Simulation summary

When Ba₄GeAs₄ (No. 218) is calculated with r²SCAN+rVV10, the minimum germanium–arsenic bond distance d_min is 2.47 Å and the minimum barium–germanium bond distance d_min is 3.32 Å.

We ran r2SCAN on LaCoNiAs₂ (No. 129) and found that its avg. Bader charge (La) is 1.55 e, its avg. Bader charge (Co) is -0.03 e, its avg. Bader charge (Ni) is -0.17 e and its avg. Bader charge (As) is -0.67 e.